PBEsol run on In1 S1, atomically thin sheet, at the lattice parameters of InSe finished: ionisation energy = 5.72 eV
HSE06@PBE run on ordered WS₀.₅Se₁.₅, atomically thin sheet, +1.6% in-plane uniaxial strain perpendicular to the shortest lattice vector, other dimensions fixed (remark: doubtful) finished: ionisation energy = 5.58 eV
PBEsol run on Ga1 In5 Se2 Te4, atomically thin sheet, isotropic in-plane strain of +2% finished: ionisation energy = 5.47 eV
PBE run on Hf1 I1 N1, atomically thin sheet finished: ionisation energy = 5.09 eV
r2SCAN run on As2 Te3, atomically thin sheet, isotropic in-plane strain of +2.4% finished: ionisation energy = 5.03 eV
TPSS run on ordered AsSeBr₀.₂₅Cl₀.₂₅I₀.₅, atomically thin sheet, uniaxial strain of +2.25% parallel to the shortest primitive vector, no Poisson relaxation finished: ionisation energy = 5.43 eV
HSE06@PBE run on Cl1 O1 Y1, atomically thin sheet, at the lattice parameters of BiOCl finished: ionisation energy = 8.62 eV
PBE0@PBE run on GeSb2Te4, sheet (remark: doubtful) finished: ionisation energy = 5.66 eV
PBE run on Bi1 Ge1 In1 Se4, atomically thin sheet finished: ionisation energy = 5.69 eV
HSE06@PBE run on Bi2 Te3, atomically thin sheet finished: ionisation energy = 5.69 eV
PBE run on ordered In₀.₅Ga₀.₅S₀.₅Se₀.₅, atomically thin sheet, isotropic in-plane strain of -1.5% finished: ionisation energy = 5.81 eV
optB88-vdW run on ZrSSe, sheet (remark: doubtful) finished: ionisation energy = 6.16 eV
PBEsol+D3 run on Bi1 Cl3, atomically thin sheet, isotropic in-plane strain of -1.2% finished: ionisation energy = 7.58 eV
PBEsol+D3(BJ) run on Na2H6SnO6, sheet finished: ionisation energy = 5.98 eV
PBEsol run on ordered MoSe₀.₅Te₁.₅, atomically thin sheet (remark: doubtful) finished: ionisation energy = 4.88 eV
PBE0@PBE run on ordered Al₀.₅In₀.₂₅Ga₀.₂₅Te₀.₂₅Se₀.₇₅, atomically thin sheet, isotropic in-plane strain of +2% (remark: doubtful) finished: ionisation energy = 6.58 eV
PBE+SOC run on SnPbTe2, sheet (remark: doubtful) finished: ionisation energy = 4.15 eV
PBEsol run on Bi1 I1 Te1, atomically thin sheet (remark: doubtful) finished: ionisation energy = 5.88 eV
PBE run on Pt2 Se6 Sn1, atomically thin sheet finished: ionisation energy = 5.48 eV
PBE+D3(BJ) run on In1 Se1, atomically thin sheet finished: ionisation energy = 6.00 eV
SCAN run on Mo1 O6 W2, atomically thin sheet finished: ionisation energy = 6.74 eV
PBE run on ordered GaSe₀.₅S₀.₅, atomically thin sheet (remark: doubtful) finished: ionisation energy = 5.57 eV
PBE run on ordered SnS₀.₅Se₀.₅, atomically thin sheet finished: ionisation energy = 4.25 eV
PBEsol run on S2 Sn1, atomically thin sheet, isotropic in-plane strain of +2% finished: ionisation energy = 6.90 eV
PBEsol run on Hf1 S2, atomically thin sheet finished: ionisation energy = 6.31 eV
HSE06 run on Bi1 I6 Sb1, atomically thin sheet finished: ionisation energy = 6.85 eV
PBE run on ordered W₀.₅Mo₀.₅Se₂, atomically thin sheet, isotropic in-plane strain of -1% finished: ionisation energy = 5.17 eV
revPBE run on As1 Sb1 Se1 Te2, atomically thin sheet (remark: doubtful) finished: ionisation energy = 4.93 eV
HSE06 run on MoS3, sheet finished: ionisation energy = 6.54 eV
PBEsol run on Ge1 Se1, atomically thin sheet, uniaxial ε = +0.75% along the shortest lattice translation finished: ionisation energy = 4.34 eV
HSE06@PBE run on Ga1 S1, atomically thin sheet finished: ionisation energy = 6.73 eV
HSE06@PBE run on O3 Tl4, atomically thin sheet, isotropic in-plane strain of -2% finished: ionisation energy = 4.84 eV